With DFT-r2SCAN, we obtain for orthorhombic PrLaS3 (Pnma) (remark: 4f moments left out) a magnetic moment of 0.00 μB per atom.

With r2SCAN, against HSE06's band edges, we obtain for a Zn atom occupying a Sn lattice site (Zn_Sn) in monoclinic SnBeAsP (Cc) a defect's acceptor level, above the valence-band top of 0.05 eV and a defect's deepest level, from the nearer band edge of 0.16 eV.

Calculations on orthorhombic Hf5Sb3 (Pnma) with r2SCAN+rVV10 yield a formation energy of -0.56 eV per atom.

With DFT-r2SCAN, we obtain for the (01-12) surface of Ba3MgNb2O9 (P-3m1) (remark: may be polar) a surface energy of 1.62 J/m².

With DFT-r2SCAN, we obtain for a (321)-oriented surface of cubic Ru4Cu3O12 (Im-3) a surface energy of 1.53 J/m².

With DFT-r2SCAN, we obtain for a (101)-oriented surface of monoclinic Ru2MgLa2 (C2/c) a work function of 3.24 eV.

Calculations on Ag2Zn(CO3)2 (R-3) with DFT-r2SCAN yield a magnetic moment of 0.00 μB per atom.

With r2SCAN+rVV10, we obtain for a (110)-oriented surface of Ruddlesden-Popper barium orthoplumbate a surface energy of 0.93 J/m².

With DFT-HSE06, we obtain for beta-lithium metatitanate a magnetic moment of 0.00 μB per atom.

With DD-r2SCANH with spin-orbit coupling, we obtain for orthorhombic WTaNaO6 (Imma) an excess of the least direct gap over the band gap by DD-r2SCANH of 0.15 eV.

Calculations on orthorhombic Hf3Sc2Ge4 (Pnma) with r2SCAN+rVV10 (remark: the magnetic order is undecided) yield a largest atomic moment of 0.13 μB, a magnetisation of 0.06 T, a size of the spin polarisation at Fermi level of 6 % and a lead of parallel spins over the best other order of 1 meV per magnetic atom.

Calculations on tetragonal Zn2CdMg2S5 (I-4m2) with DD-RSH-CAM with spin-orbit coupling yield a calculated band gap of 4.17 eV.

Calculations on hydrogen dissolved at low concentration in hexagonal Al3V12C8 (P63/mcm) with DFT-r2SCAN yield a heat of solution of H on C's site of -0.16 eV, a heat of solution of H on C's site at saturation of 0.28 eV and a change of volume by one atom of H on C's site of -2.8 Å³.

Calculations on Ti3Zn2N (P4132) with DFT-r2SCAN yield a shear modulus of 107 GPa and a Young's modulus of 260 GPa.

With DFT-r2SCAN, we obtain for a (101)-oriented surface of tetragonal Cu9BaGe4 (I4/mcm) a surface energy of 1.23 J/m².

With r2SCAN+rVV10, we obtain for a (10-13)-oriented surface of wurtzite gallium arsenide a surface energy of 0.93 J/m². Measurements on GaAs (F-43m) find a surface energy of 0.73 J/m² (single crystal, (110) face, indentation bend fracture).

Calculations on Bi3WO7 (C2) with r2SCAN+rVV10 yield a density of 9.53 g/cm³, an energy above competing phases of 119 meV/atom and a cohesive energy of 4.88 eV/atom.

Calculations on Fe21Al2B6 (Fm-3m) with revTPSS (remark: the magnetic order is undecided) yield a magnetic moment of 1.45 μB per atom.

Calculations on monoclinic IrYO4 (P21/c) with DFT-r2SCAN yield a density of 7.88 g/cm³, an energy above competing phases of 11 meV/atom and a cohesive energy of 5.87 eV/atom.

With DFT-r2SCAN, we obtain for tetragonal PdMgLaSi2 (P4/nmm) a shear modulus of 54 GPa and a Young's modulus of 135 GPa.

Calculations on the (111) surface of TiTaN (Cmmm) with DFT-r2SCAN yield a surface energy of 2.49 J/m².

With DFT-r2SCAN, we obtain for a (100)-oriented surface of tetragonal GaPd5As (P4/mmm) a work function of 4.57 eV.

With DFT-r2SCAN, we obtain for a (102)-oriented surface of tetragonal Ga3Ir (P42/n) (remark: perhaps lowered by a distortion) a surface energy of 1.24 J/m².

With DFT-r2SCAN, we obtain for orthorhombic VNbP (Pnma) a formation energy of -0.99 eV per atom.

Calculations on MoSi2-type Zr2Pd (I4/mmm) with DFT-PBEsol yield a formation energy of -0.50 eV per atom.

Calculations on orthorhombic BeAg2SiO4 (Pca21) with a calculation of effective masses (r2SCAN on HSE06's structure, without spin-orbit coupling) yield a distance from the electrons' edge to the other spin's of 0.00 eV, an electrons' distance to the next band at their edge of 1.17 eV, a holes' least distance to the next band, among the states near their edge of 0.00 eV, a hole mass in the lightest direction of 2.29 mₑ, a hole mass in the heaviest direction of 4.12 mₑ and a distance from the holes' edge to the other spin's of 0.00 eV.

With DFT-r2SCAN, we obtain for a (321)-oriented surface of V-phase Ni4Ti4Si7 (NM calculation) a surface energy of 2.13 J/m².

With r2SCAN+rVV10, we obtain for tetragonal CuRh2Ti (P4/mmm) a magnetic moment of 0.03 μB per atom.

Calculations on 6H-silicon carbide (P63mc) with the study of doping limits (r2SCAN, against HSE06's band edges) yield a n-type doping limit below the conduction-band bottom of -1.55 eV, a p-type doping limit above the valence-band top of -0.66 eV and a lower doping limit of -1.55 eV.

Calculations on BaRh2Bi2 (P21/m) with r2SCAN+rVV10 yield a formation energy of -0.52 eV per atom.

Calculations on triclinic CdBaAs2O7 (P-1) with r2SCAN+rVV10 yield a volume of 14.3 Å³ per atom.

With DFT-r2SCAN, we obtain for orthorhombic V3CSe (Cmcm) a volume of 12.6 Å³ per atom.